DFT results

monoclinic BiNpRb$_2$S$_4$ (space group P2/m); r2SCAN+rVV10 shifted to the HSE06 gap; computed blueshift of the absorption onset from the bandgap: 0.17 eV; lowest photon energy with direct absorption coefficient α$_{dir}$ ≥ 10 μm⁻¹: 4.14 eV; α$_{dir}$(589 nm): 1.2 per μm; limiting efficiency of a 0.5-micrometre-thick solar cell based on the direct absorption spectrum: 19.7 %
monoclinic Li$_3$NpSe$_6$Y$_2$ (space group C2/m); r2SCAN shifted to the HSE06 gap; computed blueshift of the absorption onset from the bandgap: 0.45 eV; lowest photon energy with direct absorption coefficient α$_{dir}$ ≥ 10 μm⁻¹: 2.69 eV; α$_{dir}$(589 nm): 0.22 per μm; limiting efficiency of a 0.5-micrometre-thick solar cell based on the direct absorption spectrum: 14.7 %